At the r²SCAN+rVV10 level, the etch step (*Ge)(*GeCl)(*Si)SiCl + HCl(g) → (*Ge)(*GeCl)SiCl2 + *SiH (HCl breaking the Si-Si back bond) on Si0.5Ge0.5(100)-(2×1) with its dimer atoms each bearing one Cl (lateral cell area of 1.22 nm²) (remark: one random arrangement of the alloy) shows a zero-point correction to the activation barrier (from the adsorbed state) of -0.06 eV, a zero-point correction to the transition-state energy (relative to the separated reactants) of -0.03 eV, a zero-point correction to the adsorption energy before reaction of 0.03 eV and a zero-point correction to the reaction energy (from the separated reactants to the product) of 0.06 eV. At the LC-ωPBE-D3(BJ)/SMD//B3LYP-D4 level, the aqueous cleavage of the Si-O bond of Si(OH)3-OSi(OH)3 (a cluster model of SiO2) by H3PO4 (3 further explicit waters, etchant at 1 mol/L, associative path) (remark: this method missed its lab check) shows a Gibbs energy of the reactant complex relative to the separated reactants (25 °C) of 15.1 kJ/mol, a Gibbs energy of the first intermediate relative to the separated reactants (adduct, 25 °C) of 58.4 kJ/mol, a Gibbs energy of the second intermediate relative to the separated reactants (adduct, 25 °C) of 73.5 kJ/mol and a Gibbs energy of the product complex relative to the separated reactants (25 °C) of 21.3 kJ/mol. At the ωB97M-V/SMD//B3LYP-D4 with 12 explicit outer waters plus a DLPNO-CCSD(T) correction found without them level, [Hf(OH)6]²⁻ + H4SiO4 ⇌ [Hf(H3SiO4)(OH)5]²⁻ + H2O in water (ligand, in any protonation state: silicate) (remark: not checked against measurements, and ωB97M-V/SMD's mean absolute error on binding constants is 1.8 log units; a structure keeps a stray imaginary mode) shows a log10 of the equilibrium constant at 25 °C of 5.2. At the r2SCAN meta-GGA level, a Zn atom (bonded to 3 O at 1.87 to 1.95 Å) in amorphous In-Ga-Zn-O (In:Ga:Zn = 1:3:2) (non-defective cell, melt-quench realization 3) (remark: such values missed their lab check; a learned potential made the glass) shows a quadrupole coupling C_Q of ⁶⁷Zn of 45.3 MHz and a field-gradient asymmetry η of 0.43.